cubic trinickel aluminide (Ni3Al) (Pm-3m), diffusion of interstitial Br, along the migration path, Br displaces a host Ni atom and occupies its site | r2SCAN+rVV10 on rescaled r2SCAN geometries (remark: not checked against measurements; run without spin, though r2SCAN would give the crystal moments; the small cell strains the interstitial, raising its energy; the small cell strains the saddle, raising its energy) | migration energy for three-dimensional diffusion excluding zero-point energy: 0.79 eV | migration energy Em for three-dimensional diffusion including r2SCAN ZPE: 0.77 eV
cubic palladium (Pd) (Fm-3m), diffusion of interstitial He | RPBE on rescaled r2SCAN geometries (remark: not checked against measurements; run without spin, though r2SCAN would give the crystal moments) | migration energy for three-dimensional diffusion excluding zero-point energy: 0.11 eV | migration energy Em for three-dimensional diffusion including r2SCAN ZPE: 0.08 eV